Y interstitial in a-Ni50Zr50, relaxation started from the biggest holes in the network, averaged over sites / PBEsol on r²SCAN geometries (remark: the same calculation in r2SCAN missed its lab check; a learned potential made the glass; single hops understate the barrier to diffusion) / minimum single-hop barrier 1.39 eV
Pt interstitial in a-WSi2, relaxation started from the biggest holes in the network, averaged over sites / PBEsol on r²SCAN geometries (remark: the same calculation in r2SCAN missed its lab check; a learned potential made the glass; single hops understate the barrier to diffusion) / minimum single-hop barrier 1.13 eV / solution energy at the transition state of the lowest-barrier hop (bulk Pt reference) -0.36 eV